compound & space group & system & functional & remark & result \\
\hline
bare (100) face of TiN & - & WF6 adsorbed, lateral cell area: 1.16 nm² & transition-state theory on optB88-vdW//r2SCAN+rVV10 & not checked against measurements & Arrhenius activation energy of molecular desorption (250 °C) 3.09 eV; log10 of the rate constant of molecular desorption in s⁻¹ (150 °C) -18.8; log10 of the rate constant of molecular desorption in s⁻¹ (250 °C) -11.7; log10 of the rate constant of molecular desorption in s⁻¹ (350 °C) -7.0; log10 of the rate constant of molecular desorption in s⁻¹ (450 °C) -3.5 \\
a-InGaZnO$_{4}$ at a low density of 4.75 g/cm³ & - & O atom (neighbours Ga at 1.94 Å (which has 4 O), Zn at 2.00 Å (4 O), In at 2.17 Å (5 O), In at 2.25 Å (5 O); 1.8 Å from the defect) at an O vacancy (charge +2; the missing O was bonded to 2 In and 1 Ga; nearest metals Ga at 1.7 Å, In at 2.5 Å, In at 2.7 Å, Zn at 3.1 Å and In at 3.4 Å) & r²SCAN & such values missed their lab check; a learned potential made the glass & quadrupole coupling C_Q of ¹⁷O -2.26 MHz; field-gradient asymmetry η 0.25 \\
HCl adsorbed on Si-terminated ZrSi2(021) (axes c < a < b) & - & - & rev-vdW-DF2 & this method missed its lab check; some starts fell apart, so it may be short-lived & adsorption energy (negative if bound) -0.23 eV \\
dissociative attachment process e + VOBr → Br + VO⁻ in the gas phase & - & - & ωB97M-V//ωB97X-D3(BJ) & not checked against measurements & thermochemical threshold energy at 0 K 2.69 eV \\
the reaction CHNH2* → NH2* + CH* on Al/Ir-terminated IrAl(110) & - & - & r2SCAN+rVV10//rev-vdW-DF2 & not checked against measurements & reaction energy (each species adsorbed separately) 0.18 eV \\
isomerization of the cyclic adsorbate cyclo[C(C)CCHCHCH]* to ring-opened CCHCHCHCC* on Rh(211) & - & - & harmonic transition-state theory on r2SCAN+rVV10//rev-vdW-DF2 & the same calculation in rev-vdW-DF2 missed its lab check on barriers; the slab's lower magnetic state isn't used & log10 of the forward rate constant in s⁻¹ (200 °C) 5.8; log10 of the forward rate constant in s⁻¹ (300 °C) 7.2; log10 of the forward rate constant in s⁻¹ (400 °C) 8.1; log10 of the backward rate constant in s⁻¹ (300 °C) 3.1 \\
Mo substituting for Si at the (011) twin boundary in C54 TiSi2 & - & 0.88 solute atoms per nm², with a the shortest axis and c the longest & PBEsol + Landauer transport & the same calculation in r2SCAN missed its lab check on pure metals' clean boundaries; may not be converged & specific resistance added to the clean boundary's 0.277 fΩ m²; specific resistance 1.06 fΩ m²; mean electron reflection probability 39.3 %; Landauer conductance per area 0.3709 ×10¹⁵ S/m² \\
gas-phase dissociative electron attachment e⁻ + InMe(OiPr) → InMe + OiPr⁻ & - & - & CCSD(T)//ωB97X-D3(BJ) & not checked against measurements & thermochemical threshold energy at 0 K 0.14 eV \\
H/Si(100)-(2×1) at one H per dimer atom & - & reaction Hf(NEtMe)4 → Hf(NEtMe)3* + NEtMe* (opening one of the surface's Si-Si bonds; Hf(NEtMe)4 = tetrakis(ethylmethylamido)hafnium), lateral cell area: 1.18 nm² & r2SCAN+rVV10 & not checked against measurements & reaction energy (from the separated reactants to the adsorbed products, with the surface annealed) -0.19 eV \\
reaction Ru(EtCp)* → Ru* + (EtCp)* on Ru/Si-terminated CsCl-type RuSi(110) & - & - & r2SCAN+rVV10//rev-vdW-DF2 & the same calculation in rev-vdW-DF2 missed its lab check & activation barrier from the adsorbed reactant 2.38 eV \\
dried amorphous SiO2, with strained, exposed Si and 1.4 free OH per nm² & - & MoCl5 adsorbed on a full inhibitor layer of (dimethylamino)trimethylsilane (bound by SiMe3(NMe2) → SiC3H9* + C2H6N*; 0.7 per nm²), 1.45 nm² cell & transition-state theory on rev-vdW-DF2//r2SCAN+rVV10 & not checked against measurements; one patch of a glass that a learned potential made; the slab has a lower form; with estimated vibrations & Arrhenius activation energy of molecular desorption (400 °C) 0.68 eV; log10 of the rate constant of molecular desorption in s⁻¹ (250 °C) 9.9; log10 of the rate constant of molecular desorption in s⁻¹ (400 °C) 11.4; log10 of the rate constant of molecular desorption in s⁻¹ (550 °C) 12.3 \\
β-Si$_{3}$N$_{4}$ & P6$_{3}$/m, #176 & complex of Ti on the Si site and H in an interstitial position, charge -2, Cs symmetry, local vibrational mode: the 2nd highest of 7 & r²SCAN & - & harmonic wavenumber 1624 cm-1; harmonic wavenumber (84-site cell, one k-point) 1627 cm-1 \\